First-principles data

| crystal | symmetry | system | functional | remark | result | measured |
|---|---|---|---|---|---|---|
| tetradymite-type Sb2SeTe2 | R-3m | sheet, 1 layer | PBE+D3(BJ) | - | E_form -0.11 eV per atom | - |
| Pt₂S₃Se₅Sn₂ | - | free-standing 2D crystal | HSE03 | doubtful | valence band maximum below the vacuum level 6.41 eV | - |
| MgAgAs-type AuScSn(110) slab | - | thickness t = 4.6 Å | DFT-HSE06 | - | calculated smallest valence-to-conduction band gap at the same k-point 0.849 eV | - |
| β-LiPb(110) slab | - | thickness t = 7.4 Å | r2SCAN+D3(BJ) | doubtful: it includes the strain energy of another functional's geometry | E_surf 0.63 J m-2 | - |
| CdCl₂ | R3̄m | free-standing 2D crystal, number of layers: 1 | PET-OMAD-S+D3(BJ) (machine-learned potential) | - | E_form -1.10 eV per atom | - |
| orthorhombic Cd₂O₄Sn(010) slab | - | thickness t = 5.0 Å | PBE+D3 | - | calculated energy band gap 0.93 eV | - |
| alpha-quartz GeO₂ | - | - | r2SCAN+D3(BJ) | - | calculated energy band gap 3.85 eV | band gap = 6.6 eV (hexagonal, quartz type) |
| layered α-AlLiO₂(112̄0) slab | - | thickness t = 4.2 Å | revPBE | - | valence band maximum below the vacuum level 5.13 eV | - |
| Ta2O5 | C2/m | N substituting for O (site 1 of 3), 5% N | DFT-r2SCAN | doubtful | maximum atom-resolved spin moment 0.553 Bohr magnetons | - |
| AlSb(110) slab | - | thickness t = 8.7 Å | DFT-PBEsol | - | CBM depth below vacuum 4.24 eV | electron affinity = 3.65 eV (single crystal, (110) face, photoelectric threshold minus gap) |
| Al₂NbRu₄Ti(101̄0) slab | R3̄m | thickness t = 6.2 Å | DFT-r2SCAN | - | DOS near EF (about ±0.2 eV) 0.588 states/eV per atom | - |
| CdHgTe2 | R3m | (11-20) surface, 4.7 Å film | DFT-PBE | - | mean nearest-neighbour (NN) spacing 2.788 angstrom; geometric slab thickness excluding atomic radii 2.864 angstrom; minimum distance between any two atoms 2.788 angstrom | - |